First-principles data

compound & space group & system & theory & remark & result \\
\hline
Br$_3$F$_{13}$Sr$_2$ & P$\bar{1}$ & - & PBE0 & without LO-TO splitting & top optical phonon 561 cm⁻¹ \\
NbNiO$_6$Sb & P4$_2$nm & - & r2SCAN+U & - & density 6.02 g/cm³; energy above competing phases 28 meV/atom \\
Ti2SnO6 & Pbcn & (311) surface & r2SCAN meta-GGA & - & surface energy 1.16 J/m² \\
(101)-oriented CuP$_3$Si$_2$ surface & Cc & - & r2SCAN meta-GGA & - & surface energy 0.93 J/m² \\
IrO$_6$Rh$_3$ & R3 & - & HSE06 hybrid DFT & - & computed band gap 2.13 eV \\
B2 HgLi & - & - & r2SCAN+rVV10 & - & net moment 0.00 μB per atom \\
NiO$_4$Pt$_3$ & Cmmm & - & r2SCAN+U & - & volume 12.4 Å³ per atom \\
HfMgO$_6$Y$_2$ & P2$_1$/c & - & r2SCAN meta-GGA & without LO-TO splitting & top optical phonon 696 cm⁻¹ \\
Co$_4$Ga$_3$Ta & P4/mmm & - & r2SCAN meta-GGA & - & largest atomic moment 1.08 μB; magnetisation 0.00 T; size of the spin polarisation at Fermi level 0.00 %; lead of parallel spins over the best other order -11 meV per magnetic atom \\
(331)-oriented Ba$_2$CdNbO$_6$ surface & Fm$\bar{3}$m & - & r2SCAN meta-GGA & - & surface energy 0.69 J/m² \\
BiEr$_3$MgSe$_3$ & Pm$\bar{3}$m & - & r2SCAN+rVV10 & - & width of the hyperbolic range of photon energy 0.00 eV; chroma C* 18; lightness L* 43; redness a* 10; yellowness b* -15; least plasma energy over polarisations 4.51 eV \\
AsB$_2$Hf$_2$ & R$\bar{3}$m & - & vdW-DF3-opt2 & - & net moment 0.00 μB per atom \\